First-principles data

Calculations on gaseous Hf(SiCl3)F3 with ωB97X-D3(BJ) yield a dipole moment μ of 1.00 D.
Calculations on gaseous Co(C9H21Si2)2 (C9H21Si2 has SMILES C[Si](C)(C)C=C[CH-][Si](C)(C)C) (from the crystal with space group P21/c, Z = 4 per primitive cell) with rev-vdW-DF2 yield a dipole moment μ of 0.64 D and a mean Co-C bond length of 2.035 Å.
With ωB97X-D3(BJ), we obtain for gaseous RuH(cod)Cl(CO)2 (cod: 1,5-cyclooctadiene) a dipole moment μ of 5.97 D.
With ωB97X-D3(BJ), we obtain for gaseous SiF3NH2 a dipole moment μ of 2.86 D.
Calculations on gaseous Ga(CH3C(O)O)F2 with ωB97X-D3(BJ) yield a dipole moment μ of 4.73 D.
Calculations on gaseous Zn4(C7H14NO2)4(Me)4 (C7H14NO2 has SMILES CC(C)N(C(=O)[O-])C(C)C) (from the crystal, s.g. P41, 4 f.u./primitive cell) with rev-vdW-DF2 yield a dipole moment μ of 0.14 D, a mean Zn-O bond length of 2.065 Å and a mean Zn-C bond length of 1.958 Å.
With rev-vdW-DF2, we obtain for gaseous Fe2(acac)3(hfac)2 (from the crystal, s.g. P-1, 2 f.u./primitive cell, disorder removed (ordered model)) a dipole moment μ of 7.08 D and a mean Fe-O bond length of 2.045 Å.
With ωB97X-D3(BJ), we obtain for gaseous TaCp2Cl3 a dipole moment μ of 6.91 D.
Calculations on gaseous Mo(NH2NH)I3 with ωB97X-D3(BJ) yield a dipole moment μ of 6.05 D.
With ωB97X-D3(BJ), we obtain for gaseous Ta(CH3)5 a dipole moment μ of 1.46 D.
With ωB97X-D3(BJ), we obtain for gaseous Si(CH3)2(N(CH3)2)(SCH3) a dipole moment μ of 2.04 D.
With rev-vdW-DF2, we obtain for gaseous Os(C14H20Si2) (C14H20Si2 has SMILES C[Si](C)(c1ccc[cH-]1)[Si](C)(C)[c-]1cccc1) (from the crystal with space group P21/c, 4 formula units per primitive cell) a dipole moment μ of 0.05 D and a mean Os-C bond length of 2.197 Å.
With ωB97M-V without VV10//ωB97X-D3(BJ), we obtain for gaseous SbH2(OSiMe3) (name: dihydrido(trimethylsiloxo)antimony) a μ of 0.92 D.
Calculations on gaseous Zr(OH)3Cl with ωB97X-D3(BJ) yield a dipole moment μ of 3.77 D.
Calculations on gaseous TaH(N(CH3)2)4 with ωB97X-D3(BJ) yield a dipole moment μ of 1.89 D.
With ωB97X-V, we obtain for gaseous W(N(CH3)2)(SiH3O)F4 a dipole moment μ of 5.37 D.
With ωB97X-D3(BJ), we obtain for gaseous Ti(OH)2Cl2 a dipole moment μ of 0.87 D.
Calculations on gaseous SiCl3(hfac) (name: trichloro(hexafluoroacetylacetonato)silane) with ωB97M-V without VV10//ωB97X-D3(BJ) yield a μ of 0.91 D.
Calculations on gaseous Nb(SiH2ClNC(CH3)3)(N(CH3)2)3Cl with ωB97X-D3(BJ) yield a dipole moment μ of 2.53 D.
With ωB97X-D3(BJ), we obtain for gaseous PtH(SiCl3)Cl2(CO) (remark: a species has a lower, rearranged form) a dipole moment μ of 4.40 D.
Calculations on gaseous RhH(hfac)Cl(CO) (hfac: hexafluoroacetylacetonate) with ωB97X-D3(BJ) yield a dipole moment μ of 3.00 D.
With ωB97X-D3(BJ), we obtain for gaseous Pt(CH3)2(NH2)2(cod) (cod: 1,5-cyclooctadiene) a dipole moment μ of 1.61 D.
Calculations on gaseous Cr(C14H17)2 (C14H17 has SMILES Cc1cc2c(C)c(C)c(C)c(C)c2[cH-]1) (from the crystal with space group C2/c, Z = 2 per primitive cell) with rev-vdW-DF2 yield a dipole moment μ of 0.91 D and a mean Cr-C bond length of 2.156 Å.
With rev-vdW-DF2, we obtain for gaseous Zr2(C8H20N2Si)4 (C8H20N2Si has SMILES CC(C)[N-][Si](C)(C)[N-]C(C)C) (from the crystal with space group P21/c, 4 formula units per primitive cell) a dipole moment μ of 0.07 D, a mean Zr-N bond length of 2.202 Å and an average distance between bridged Zr atoms of 3.550 Å.
Calculations on gaseous Ga(CH3O)2F with ωB97X-D3(BJ) yield a dipole moment μ of 0.44 D.
With ωB97X-D3(BJ), we obtain for gaseous Hf(CH2SiH2CH2SiH2OCH3)(MeCp)2(CH3) a dipole moment μ of 1.66 D.
Calculations on gaseous Er(C2H12B2N)3(thf) (C2H12B2N has SMILES [BH3-][N+]([BH3-])(C)C) (from the crystal with space group Pca21, 8 formula units per primitive cell, an ordered model of a disordered crystal) with rev-vdW-DF2 yield a dipole moment μ of 4.18 D, a mean Er-O bond length of 2.455 Å and a mean Er-B bond length of 2.752 Å.
Calculations on gaseous Ni(CH3S)Cl with ωB97X-D3(BJ) yield a dipole moment μ of 3.39 D.
Calculations on gaseous Rh(CH3O)3F3 with ωB97X-D3(BJ) yield a dipole moment μ of 3.74 D.
Calculations on gaseous ZrH(vinyl)3 (name: hydridotrivinylzirconium) with ωB97M-V without VV10//ωB97X-D3(BJ) yield a μ of 0.16 D.
With ωB97X-D3(BJ), we obtain for gaseous Ru(OH)3Cl a dipole moment μ of 0.28 D.
Calculations on gaseous Zr(OMe)4(NCMe) (name: (acetonitrile)tetramethoxozirconium) with ωB97M-V without VV10//ωB97X-D3(BJ) yield a μ of 7.47 D.